r2SCAN+rVV10 gives AuSnTe in P2₁3 a plasma frequency of 3.09 eV, a rms Fermi velocity of 4.82 ×10⁵ m/s and a resistivity times mean free path of 28.5 ×10⁻¹⁶ Ω m².
r2SCAN meta-GGA predicts that TiCoZn₂ in P2₁/m has a plasma frequency of 2.40 eV, a rms Fermi velocity of 2.32 ×10⁵ m/s, a resistivity times mean free path of 21.1 ×10⁻¹⁶ Ω m², a lowest plasma frequency of 1.51 eV, a highest plasma frequency of 3.42 eV and a resistivity times mean free path along best axis of 10.6 ×10⁻¹⁶ Ω m².
r2SCAN meta-GGA predicts that LuY3S4 in C2/m has a plasma frequency of 6.14 eV, a rms Fermi velocity of 8.30 ×10⁵ m/s, a resistivity times mean free path of 11.4 ×10⁻¹⁶ Ω m², a lowest plasma frequency of 5.71 eV, a highest plasma frequency of 6.35 eV and a resistivity times mean free path along best axis of 10.8 ×10⁻¹⁶ Ω m².
r2SCAN meta-GGA predicts that Y4MgZn5 in P4/mmm has a plasma frequency of 3.41 eV, a rms Fermi velocity of 3.71 ×10⁵ m/s, a resistivity times mean free path of 18.1 ×10⁻¹⁶ Ω m², a lowest plasma frequency of 2.95 eV, a highest plasma frequency of 3.62 eV and a resistivity times mean free path along best axis of 16.2 ×10⁻¹⁶ Ω m².
r2SCAN meta-GGA gives TiMoGe in Pmmn a plasma frequency of 3.03 eV, a rms Fermi velocity of 3.10 ×10⁵ m/s, a resistivity times mean free path of 17.9 ×10⁻¹⁶ Ω m², a lowest plasma frequency of 2.08 eV, a highest plasma frequency of 3.43 eV and a resistivity times mean free path along best axis of 14.3 ×10⁻¹⁶ Ω m².
r2SCAN meta-GGA gives La₃Ge₅ in Cmcm a plasma frequency of 2.79 eV, a rms Fermi velocity of 3.28 ×10⁵ m/s, a resistivity times mean free path of 22.5 ×10⁻¹⁶ Ω m², a lowest plasma frequency of 2.45 eV, a highest plasma frequency of 3.13 eV and a resistivity times mean free path along best axis of 18.2 ×10⁻¹⁶ Ω m².
r2SCAN meta-GGA gives Hf4AgAu in P4/mmm a plasma frequency of 3.67 eV, a rms Fermi velocity of 5.75 ×10⁵ m/s, a resistivity times mean free path of 22.0 ×10⁻¹⁶ Ω m², a lowest plasma frequency of 3.17 eV, a highest plasma frequency of 3.89 eV and a resistivity times mean free path along best axis of 19.1 ×10⁻¹⁶ Ω m².
r2SCAN meta-GGA predicts that Sc₃AgAu in Cmcm has a plasma frequency of 3.06 eV, a rms Fermi velocity of 3.09 ×10⁵ m/s, a resistivity times mean free path of 17.9 ×10⁻¹⁶ Ω m², a lowest plasma frequency of 1.57 eV, a highest plasma frequency of 3.65 eV and a resistivity times mean free path along best axis of 12.9 ×10⁻¹⁶ Ω m².